formula  system  functional  remark  result
the gas-phase ligand exchange Cu(acac)2 + SiH2Cl2 → CuH(acac) + SiHCl2OC(CH3)(CHC(CH3)(O))  acac: acetylacetonate  r²SCAN-D4//ωB97X-D3(BJ)  not checked against measurements  heat of reaction ΔH at 298 K 80.6 kJ/mol
a-SiO$_2$ slab with 4.1 surface OH per nm²  reaction O-H* + SiH(NMe2)3 → O-Si(NMe2)3* + H2 (SiH(NMe2)3 = tris(dimethylamino)silane), 1.45 nm² supercell, gas pressure 10 Pa  transition-state theory on ωB97M-V//r²SCAN+rVV10  r2SCAN+rVV10 missed its lab check on sticking probabilities; one patch of a glass that a learned potential made; the slab has a lower form; with estimated vibrations  log10 of the rate constant from the adsorbed state in s⁻¹ at 250 °C -3.1
P21/c-phase ZrO$_2$ with 12.5% of the cation sites taken by Ta and 6.25% of the anion sites taken by N  zero stress, one Zr$_{28}$Ta$_4$O$_{60}$N$_4$ special quasirandom structure (SQS)  PBEsol  not checked against measurements  pseudocubic lattice parameter, shortest axis 5.110 Å; b$_{pc}$ (a$_{pc}$ ≤ b$_{pc}$ ≤ c$_{pc}$) 5.180 Å; long-axis lattice parameter of the pseudocubic cell 5.292 Å
InGaZnO$_4$ (amorphous, low density, 5.24 g/cm³)  O atom (bonded to 1 In and 3 Zn; 2.69 Å from the defect) at an O vacancy holding one H (charge +1; as H on metal; the missing O was bonded to 1 In, 1 Ga and 1 Zn; nearest metals Ga at 1.6 Å, Zn at 2.1 Å, In at 2.5 Å, Zn at 3.0 Å and In at 3.6 Å)  r2SCAN  such values missed their lab check; a learned potential made the glass  ¹⁷O quadrupolar coupling constant C_Q 2.73 MHz; EFG asymmetry parameter η 0.53
the aqueous cleavage of the Si-O bond of Si(OH)3-OSiH3 (a cluster model of SiO2) by OH⁻  3 further explicit waters, etchant at 1 mol/L, associative path  PBE0-D3(BJ)/SMD//B3LYP-D4  this method missed its lab check  Gibbs free energy of activation ΔG‡ at 25 °C for the greatest climb from the reactants or any previously reached minimum 64.0 kJ/mol; log10 of the pseudo-first-order Eyring rate constant per bond in s⁻¹ at 25 °C and 1 mol/L etchant 1.6
Br adatom on free-standing monolayer 2H-WS$_2$  -  HSE06  not checked against measurements  binding energy of the free neutral atom to the sheet (positive if bound) 0.37 eV
GaMe3 adsorbed on amorphous Al2O3 with 7.2 F per nm²  coverage 0.90 per nm², reacted: split into GaC2H6 (on F) and CH3 (on Al), 1 Ga-C bond opened  r²SCAN+rVV10  not checked against measurements; one small patch, and a learned potential made the glass; the surface is metastable, as it has a lower form; other products may be lower  reactive adsorption energy from the gas (negative if exothermic) -1.15 eV
YAG (Y$_3$Al$_5$O$_{12}$)  zinc replacing aluminum (ZnAl), 24d Wyckoff site with 4 oxygen neighbors, average site–O distance 1.77 Å  HSE06  -  shortest Zn–O bond length, q = +3 1.78 Å; off-center distance of the Zn dopant, charge state +3 1.41 Å; shortest Zn–O bond length, q = +2 1.78 Å; off-center distance of the Zn dopant, charge state +2 1.02 Å; shortest Zn–O bond length, q = -1 1.93 Å; off-center distance of the Zn dopant, charge state -1 0.00 Å